[dielectric-dependent r2SCAN hybrid on r2SCAN geometries] hexagonal CSi (space group P63mc, no. 186), Li interstitial at the C-core 90° basal Shockley partial dislocation, 4H polytype, Burgers vector 1/3⟨1-100⟩, line along ⟨11-20⟩, glide plane (0001), core structure: glide set, with the double-period reconstruction, one defect per 12.3 Å of line (remark: the same calculation in r2SCAN missed its lab check in Si): E_b to the dislocation (q = +1, E_b > 0 attractive) = 0.88 eV
[HSE06 on r2SCAN geometries] cubic AsGa (space group F-43m, no. 216), Te_As at the As core of the perfect 60° dislocation, Burgers vector 1/2⟨110⟩, line along ⟨110⟩, glide plane (111), core structure: glide set, with a 5/7 ring and a single period, one defect per 16.0 Å of line (remark: the same calculation in r2SCAN missed its lab check in Si; includes the potential of a charged line, which depends on the cell): E_b to the dislocation (q = +1, E_b > 0 attractive) = 0.37 eV
[dielectric-dependent r2SCAN hybrid on r2SCAN geometries] InP (space group F-43m), Ge on In's site at the perfect screw dislocation, Burgers vector 1/2⟨110⟩, line along ⟨110⟩, core structure: glide set, reconstructed with a double period, one defect per 16.7 Å of line (remark: the same calculation in r2SCAN missed its lab check in Si): E_b to the dislocation (q = +1, E_b > 0 attractive) = 0.33 eV
[r2SCAN] cubic Si (space group Fd-3m, no. 227), interstitial vanadium atom at a 90° Shockley partial dislocation, Burgers vector 1/6⟨112⟩, line along ⟨110⟩, glide plane (111), core structure: glide set, with the single-period reconstruction, one defect per 15.4 Å of line (remark: this method missed its lab check; the clean core has a lower form, which was corrected for): dislocation binding energy for a Fermi level 0.08 eV above the valence band maximum, positive if attractive = 0.18 eV, dislocation binding energy for a Fermi level 0.59 eV above the valence band maximum, positive if attractive = 0.57 eV
[HSE06 on r2SCAN geometries] cubic AlAs (space group F-43m, no. 216), O substituting for As at the As core of a 90° Shockley partial, Burgers vector 1/6⟨112⟩, line along ⟨110⟩, glide plane (111), core structure: glide set, with the double-period reconstruction, one defect per 16.1 Å of line (remark: the same calculation in r2SCAN missed its lab check in Si; includes the potential of a charged line, which depends on the cell): defect–dislocation interaction energy at E_F = E_g/2 above the VBM, attraction counted as positive, charge -1 at the core and +1 in bulk = 2.43 eV, E_b to the dislocation (q = -1, E_b > 0 attractive) = 3.21 eV
[HSE06 on r2SCAN geometries] cubic GaP (space group F-43m, no. 216), Li_i at the core of the undissociated screw dislocation, Burgers vector 1/2⟨110⟩, line along ⟨110⟩, core structure: glide set, reconstructed with a double period, one defect per 15.4 Å of line (remark: the same calculation in r2SCAN missed its lab check in Si): defect–dislocation interaction energy at E_F = E_g/2 above the VBM, attraction counted as positive, charge -1 at the core and +1 in bulk = 0.59 eV, E_b to the dislocation (q = +1, E_b > 0 attractive) = 0.52 eV